Calculated properties

(100) orthorhombic Zn<sub>5</sub>S<sub>4</sub>Se surface (Imm2), 7.7 Å film; r2SCAN meta-GGA; surface energy: 0.51 J/m²